When In₂BiSb₃Te₂ (P1) is calculated with PET-OMat-S (machine-learned potential), the polycrystalline shear wave velocity is 1.416 km/s and the Debye temperature derived from elastic moduli is 146.4 K.